First-principles data

With PBEsol, we obtain for tetragonal Co₃FeTi₄ (space group I4/mmm, No. 139) (I4/mmm order with 50% unlike pairs) a crystal density of 6.997 g/cm3, a ⟨d_NN⟩ of 2.532 Å, a unit cell dimension a of 4.146 Å and a c-axis length of 23.42 Å.
Calculations on monoclinic LaCdSrBaTe₄ (space group P2/m, No. 10) with r2SCAN yield a crystal density of 5.625 g/cm3, a ⟨d_NN⟩ of 3.242 Å, a unit cell dimension a of 8.056 Å, a b-axis length of 4.648 Å, a c-axis length of 8.250 Å and a conventional unit cell angle β of 109.5 deg.
Calculations on tetragonal Sn₂O (space group P4₂/mnm, No. 136) with r2SCAN yield a crystal density of 6.478 g/cm3, a ⟨d_NN⟩ of 2.322 Å, a unit cell dimension a of 6.524 Å, a c-axis length of 3.052 Å and a Sn-site bond length averaged over the 3 nearest neighbours of 2.502 Å.
With r2SCAN, we obtain for rhombohedral In₂Al₅P₃Bi₄ (space group R3m, No. 160) a crystal density of 5.417 g/cm3, a ⟨d_NN⟩ of 2.569 Å, a unit cell dimension a of 4.297 Å, a c-axis length of 74.40 Å and a Bi-site bond length averaged over the 4 nearest neighbours of 2.730 Å.
Calculations on rhombohedral Pb₂AlLiO₆ (space group R3, No. 146) with r2SCAN yield a crystal density of 7.890 g/cm3, a ⟨d_NN⟩ of 1.971 Å, a unit cell dimension a of 5.293 Å, a c-axis length of 14.16 Å and an Al-site bond length averaged over the 6 nearest neighbours of 1.925 Å.
Calculations on monoclinic PdSeBr (space group C2/m, No. 12) with r2SCAN+rVV10 yield a crystal density of 6.063 g/cm3, a ⟨d_NN⟩ of 2.442 Å, a unit cell dimension a of 13.38 Å, a b-axis length of 3.534 Å, a c-axis length of 7.314 Å and a conventional unit cell angle β of 122.8 deg.
With PBEsol, we obtain for monoclinic SnZnAg₂Se₃Te (space group Cm, No. 8) a crystal density of 5.886 g/cm3, a ⟨d_NN⟩ of 2.537 Å, a unit cell dimension a of 8.422 Å, a b-axis length of 8.237 Å, a c-axis length of 7.501 Å and a conventional unit cell angle β of 124.0 deg.
With r2SCAN, we obtain for rhombohedral In₇NAs₃Bi₃ (space group R3m, No. 160) a crystal density of 6.486 g/cm3, a ⟨d_NN⟩ of 2.619 Å, a unit cell dimension a of 4.383 Å, a c-axis length of 77.08 Å and a Bi-site bond length averaged over the 4 nearest neighbours of 2.859 Å.
With PBEsol, we obtain for NiAgCo3 (space group Cm) a crystal density of 9.738 g/cm3, a ⟨d_NN⟩ of 2.407 Å, a unit cell dimension a of 8.519 Å, a b-axis length of 2.561 Å, a c-axis length of 6.326 Å and a conventional unit cell angle β of 122.0 deg.
Calculations on Ta4Te5S3 (space group Cm) with r2SCAN+rVV10 yield a crystal density of 8.159 g/cm3, a ⟨d_NN⟩ of 2.589 Å, a unit cell dimension a of 27.66 Å, a b-axis length of 3.538 Å, a c-axis length of 6.099 Å and a conventional unit cell angle β of 96.04 deg.
With PBEsol, we obtain for monoclinic PtMnSi₂ (space group P2₁, No. 4) a crystal density of 9.882 g/cm3, a ⟨d_NN⟩ of 2.331 Å, a unit cell dimension a of 4.559 Å, a b-axis length of 4.574 Å, a c-axis length of 4.935 Å and a conventional unit cell angle β of 90.37 deg.
With PBEsol, we obtain for FePd6Pt (space group P4/mmm) a crystal density of 12.91 g/cm3, a ⟨d_NN⟩ of 2.691 Å, a unit cell dimension a of 3.855 Å, a c-axis length of 7.701 Å and a Pt-site bond length averaged over the 12 nearest neighbours of 2.755 Å.
Calculations on rock-salt TiO with r2SCAN yield a crystal density of 5.460 g/cm3, a ⟨d_NN⟩ of 2.133 Å, a unit cell dimension a of 4.267 Å and a d_min(Ti–any atom) of 2.133 Å. Experiment gives it a density of 4.88 g/cm³ (cubic NaCl type) and a = 4.18 Å (face-centred cubic).
Calculations on orthorhombic PbSnOs (space group Ima2, No. 46) with PBEsol yield a crystal density of 13.95 g/cm3, a ⟨d_NN⟩ of 2.820 Å, a unit cell dimension a of 5.695 Å, a b-axis length of 6.580 Å, a c-axis length of 6.557 Å and an Os-site bond length averaged over the 10 nearest neighbours of 2.849 Å.
Calculations on hexagonal GaAu₂Cd (space group P6₃/mmc, No. 194) with r2SCAN yield a crystal density of 12.73 g/cm3, a ⟨d_NN⟩ of 2.735 Å, a unit cell dimension a of 4.416 Å, a c-axis length of 8.902 Å and a Cd-site bond length averaged over the 8 nearest neighbours of 2.946 Å.
With r2SCAN+D3(BJ), we obtain for monoclinic V₂S₅ (space group P2₁/m, No. 11) a crystal density of 3.102 g/cm3, a ⟨d_NN⟩ of 2.151 Å, a unit cell dimension a of 7.502 Å, a b-axis length of 4.465 Å, a c-axis length of 8.383 Å and a conventional unit cell angle β of 91.94 deg. When V2S5 (phase not stated) is measured, the density is 3 g/cm³ (specific gravity).